orthorhombic GaAlTe₃ (space group Imm2), superlattice with 1/1 periodicity
functional: HSE
mean interatomic distance between gallium and its 4 nearest neighbouring atoms: 2.649 Å